[LAK] 2H beta-GaSe, 2D sheet, 2-layer-thick film: conduction band minimum below the vacuum level = 3.6 eV; vs observed: GaSe (phase not stated): electron affinity = 3.35 eV
[PBEsol] LiNaO4 (P2/m, No. 10): density of electronic states g(E) within roughly 0.2 eV on either side of the Fermi level = 0.902 states/eV per atom, G_VRH = 14.22 GPa, modulus of elasticity (Hill average) = 38.70 GPa
[PBEsol] SnSi2Ge3 (Imm2) (remark: without LO-TO splitting): highest Γ-point phonon frequency = 397 cm^-1
[PBE] GeSiO4 (Pc), (010) surface, 7.1 Å film: ionisation energy = 8.0 eV